Calculated properties

Calculations on WAlO4 in C2/m (+2% biaxial strain in the (100) plane) with DFT-LDA (remark: doubtful) yield an orientationally averaged effective hole mass (harmonic average) of 6.311 m₀. With TASK, we obtain for MgBe3Se4 in P-43m an orientationally averaged effective hole mass (harmonic average) of 0.499 m₀. Calculations on ZrSnPt2Se8 in C2/m with r2SCAN+rVV10 yield an orientationally averaged effective hole mass (harmonic average) of 0.482 m₀ and an energy relative to the P2/m ordering of -17.00 meV per atom. Calculations on C7H9NO2S in P1 (at 3 GPa) with rVV10 (remark: doubtful: the cell isn't fully relaxed) yield an orientationally averaged effective hole mass (harmonic average) of 2.469 m₀.